DFT results

PBEsol run on Ta2AlC in R-3m finished: wavenumber of the lowest-lying optical phonon at the Brillouin zone centre (negative if imaginary) = 122.8 cm-1
PBEsol run on monoclinic Fr2Cs3RbH6 in Cm, #8 finished: wavenumber of the lowest-lying optical phonon at the Brillouin zone centre (negative if imaginary) = 28.22 cm-1, average ε∞ = 3.419, directionally averaged long-wavelength refractive index = 1.849
PBEsol run on tetragonal Ir4GeSi in P4/mmm, #123, keeping the Ni4GeSi lattice finished: wavenumber of the lowest-lying optical phonon at the Brillouin zone centre (negative if imaginary) = 131.7 cm-1
PBEsol run on orthorhombic Pd3Sn in Pmmn, #59 finished: wavenumber of the lowest-lying optical phonon at the Brillouin zone centre (negative if imaginary) = 69.95 cm-1
HSE06 run on ZrAuCuIn in F-43m finished: wavenumber of the lowest-lying optical phonon at the Brillouin zone centre (negative if imaginary) = 104.4 cm-1
PET-MAD-S 1.6 (machine-learned potential) run on monoclinic Ba4Cd2BiAsSb2 in Pm, #6 finished: wavenumber of the lowest-lying optical phonon at the Brillouin zone centre (negative if imaginary) = 43.14 cm-1
r2SCAN run on monoclinic Cd6SSe2Te3 in Pm, #6 finished: wavenumber of the lowest-lying optical phonon at the Brillouin zone centre (negative if imaginary) = 27.36 cm-1
PBEsol run on tetragonal Ca2SbH in P4/nmm, #129 finished: wavenumber of the lowest-lying optical phonon at the Brillouin zone centre (negative if imaginary) = 70.24 cm-1
PBEsol run on tetragonal MgCoGe in P4/nmm, #129, under biaxial strain of +1.5% in the (001) plane finished: wavenumber of the lowest-lying optical phonon at the Brillouin zone centre (negative if imaginary) = 140.2 cm-1
PET-OMat-S (machine-learned potential) run on tetragonal Nb2FePtSn2 in I-42d, #122, under biaxial strain of +1.5% in the (100) plane finished: wavenumber of the lowest-lying optical phonon at the Brillouin zone centre (negative if imaginary) = 86.91 cm-1
r2SCAN run on Bi2Ti4O11 in C2/m, +1% biaxial strain in the (001) plane finished: wavenumber of the lowest-lying optical phonon at the Brillouin zone centre (negative if imaginary) = -59.23 cm-1
PBEsol run on tetragonal SrCaTi2N4 in P4mm, #99 finished: wavenumber of the lowest-lying optical phonon at the Brillouin zone centre (negative if imaginary) = 109.1 cm-1
r2SCAN run on orthorhombic YNi4Ge in Cmmm, #65 finished: wavenumber of the lowest-lying optical phonon at the Brillouin zone centre (negative if imaginary) = 108.3 cm-1
vdW-DF2 run on hexagonal BaGeTeO6 in P-6c2, #188 finished: wavenumber of the lowest-lying optical phonon at the Brillouin zone centre (negative if imaginary) = 54.13 cm-1
PET-OMat-S (machine-learned potential) run on MgMoO4 in P21/c (remark: doubtful) finished: wavenumber of the lowest-lying optical phonon at the Brillouin zone centre (negative if imaginary) = 15.59 cm-1
MACE-MPA-0 (machine-learned potential) run on tetragonal CuIn2AsSe2 in I-4m2, #119 finished: wavenumber of the lowest-lying optical phonon at the Brillouin zone centre (negative if imaginary) = 47.88 cm-1
PBE0 run on monoclinic LaInSe2 in P2_1, #4 finished: wavenumber of the lowest-lying optical phonon at the Brillouin zone centre (negative if imaginary) = 24.23 cm-1
PBEsol run on Sc2Cu2GeSn in P3m1 finished: wavenumber of the lowest-lying optical phonon at the Brillouin zone centre (negative if imaginary) = 111.1 cm-1
HISS run on tetragonal V2In in I4/mmm, #139 finished: wavenumber of the lowest-lying optical phonon at the Brillouin zone centre (negative if imaginary) = 170.6 cm-1
CHGNet 0.3.0 (machine-learned potential) run on Ca2CuO3 in Immm, +2% biaxial strain in the (100) plane, other dimensions held finished: wavenumber of the lowest-lying optical phonon at the Brillouin zone centre (negative if imaginary) = 113.6 cm-1
HSE06 run on tetragonal W2P in I4/mcm, #140 finished: wavenumber of the lowest-lying optical phonon at the Brillouin zone centre (negative if imaginary) = 92.15 cm-1
r2SCAN run on rhombohedral MoSbF6 in R-3, #148 finished: wavenumber of the lowest-lying optical phonon at the Brillouin zone centre (negative if imaginary) = 101.8 cm-1
PET-OMAD-S (machine-learned potential) run on trigonal BaLaAu2Zn2 in P-3m1, #164 finished: wavenumber of the lowest-lying optical phonon at the Brillouin zone centre (negative if imaginary) = 53.31 cm-1
PBEsol run on monoclinic GaAlS3 in Cc, #9, +1.5% strain along the [001] axis, no transverse cell relaxation finished: wavenumber of the lowest-lying optical phonon at the Brillouin zone centre (negative if imaginary) = 73.59 cm-1, average ε∞ = 5.626, directionally averaged long-wavelength refractive index = 2.372